Calculations on ZrTi₃S₇O (No. 8) with r2SCAN (remark: doubtful: it includes the strain energy of another functional's geometry) yield a ΔHf of -1.63 eV atom⁻¹. Calculations on FeNiB2 (Pmn21) with revPBE (remark: doubtful) yield a N(E) within ~0.2 eV of EF of 0.274 states/eV per atom. With r2SCAN, we obtain for MgZn₃O₄ (No. 36) a me* of 0.25 m_e. Calculations on a (112̄0) slab of MgZnO₂ (No. 156) (slab thickness = 9.8 Å) with BLYP (remark: doubtful: it includes the strain energy of another functional's geometry) yield a specific surface energy of 1.05 J/m². With PBEsol, we obtain for the (010) surface of TiTaNbC3 (Imm2) (8.8 Å film) a N(E) within ~0.2 eV of EF of 0.243 states/eV per atom. With PBE, we obtain for a thin film exposing the (111) face of Ag (with a thickness of about 7 Å) (remark: doubtful) a N(E) within ~0.2 eV of EF of 0.308 states/eV per atom. With PET-OMat-S (machine-learned potential), we obtain for Sc₂In₂AlN₅ (No. 12) (remark: without LO-TO splitting) a highest phonon wavenumber at q = 0 (without LO–TO splitting) of 608 1/cm. Calculations on a neutral platinum vacancy (site 1 of 3) in ZrPt₃Si₄ (No. 6) (32-atom host supercell) with LDA yield a N(E) within ~0.4 eV of EF of 0.393 states/eV per atom. Calculations on a (1 1 0) slab of rock salt ZrN (No. 225) (slab thickness = 4.8 Å) with PBEsol yield a N(E) within ~0.2 eV of EF of 0.572 states/eV per atom. Calculations on a (0 0 1) slab of CrB-type CaSi (slab thickness = 3.9 Å) with PET-OMat-S (machine-learned potential) yield a specific surface energy of 0.81 J/m². Calculations on TaWS₄ (No. 187) with r2SCAN yield a N(E) within ~0.4 eV of EF of 0.334 states/eV per atom. With PET-OMat-S (machine-learned potential), we obtain for a neutral cobalt vacancy in IrCoNiAl₃ (No. 99) (24-atom supercell, elemental reference states) a ΔEf of 1.20 eV. Calculations on a (101̄0) slab of KTlCl₂ (No. 164) (slab thickness = 15.0 Å) with LDA yield a computed Eg (direct) of 3.443 eV. Calculations on CdZnSb₄ (No. 22) with LDA yield a computed electronic band gap of 0.00 eV. Calculations on mercury replacing indium (next to 1 In and 3 Se) in In₂Ga₂S₃Se (No. 156) (+1.5% biaxial strain in the (0001) plane, 1/8 doping) with PBEsol yield a computed width of the largest electronic gap close to EF of 0.318 eV and a computed energy separation between the highest filled and lowest empty states of 0.000 eV. With PBE, we obtain for the (010) surface of TiGeO4 (Cmmm) (13.0 Å film) a VBM depth below vacuum of 7.75 eV. With MS2, we obtain for In₆AlGaN₈ (No. 8) a direction-averaged hole mass mh (harmonic mean) of 0.135 m_e. Calculations on Ge3Si2C (Cm) with PBEsol yield a N(E) within ~0.4 eV of EF of 0.102 states/eV per atom. With PET-MAD-S 1.6+D3(BJ) (machine-learned potential), we obtain for a (112̄0) slab of Ga₅As₄Sb (No. 160) (slab thickness = 6.2 Å) a specific surface energy of 0.80 J/m². With PW91, we obtain for Al₆P₂As₃Sb (No. 8) a me* of 0.18 m_e. Calculations on a sheet of WSSe (R3m) (4 layers) with LDA yield an energy of cleavage of 0.27 J/m². With vdW-DF-cx, we obtain for CdZn₅Se₆ (No. 156) a ΔHf of -0.59 eV atom⁻¹. Calculations on Zr₂MoWO₁₀ (No. 8) with HSE06@PBE yield a computed width of the largest electronic gap close to EF of 2.391 eV and a computed energy separation between the highest filled and lowest empty states of 2.391 eV. With PBEsol, we obtain for a (0 1 0) slab of W₄Mo (No. 69) (slab thickness = 6.7 Å) a mean nearest-neighbor separation of 2.664 Å, a height difference between the highest and lowest nuclei in the film of 4.309 Å and a shortest interatomic distance of 2.653 Å. With PBEsol, we obtain for a (112̄0) slab of CoNiCu (No. 156) (slab thickness = 4.9 Å) a specific surface energy of 2.49 J/m². With B3LYP+D3(BJ)-ATM, we obtain for a neutral indium vacancy in Sc₃InN₄ (No. 221) (32-atom host supercell) a computed energy separation between the highest filled and lowest empty states of 0.000 eV. Calculations on a (0 0 1) slab of bcc Ta (slab thickness = 8.3 Å) with revPBE+SOC yield a N(E) within ~0.2 eV of EF of 0.910 states/eV per atom. Calculations on a neutral nickel-on-cobalt antisite defect in MnCoNi₆ (No. 123) (32-atom supercell, elemental reference states) with MACE-MPA-0 (machine-learned potential) yield a ΔEf of -0.04 eV. With PBEsol+D3(BJ), we obtain for lead replacing potassium in KAlF₄ (No. 119) (site fraction 1/8) a net spin magnetization integrated over the cell of 1 μB and a largest atomic spin magnetic moment of 0.237 μB. Calculations on MgZnGe₂O₆ (No. 146) with PBEsol yield a density of 5.570 g/cm³, a mean nearest-neighbor separation of 1.903 Å, a lattice constant a of 4.971 Å, a c-axis length of 13.83 Å and an average distance d_avg from Ge to the 6 nearest atoms of 1.913 Å. With PBEsol, we obtain for In₃AlO₆ (No. 146) a me* of 0.20 m_e. Measurements on CuInTe2 (I-42d) find a formation enthalpy of -107.1 kJ/mol. With LDA, we obtain for CuInTe₂ (No. 122) a ΔHf of -0.14 eV atom⁻¹.